First-principles data

ordered PbZr0.5Ti0.5O3 (Amm2), (010) face, 12.0 Å thick layer by MACE-MPA-0+D3(BJ) (machine-learned potential) → specific surface energy 1.01 J/m²
magnesium tin nitride (R3m), substitutional C impurity at the N site (next to 3 Mg and 1 Sn), substituted fraction x = 1/14 by PBE+D3(BJ) → M_tot per cell 1.074 μB, largest single-site spin moment (m_max) 0.829 μB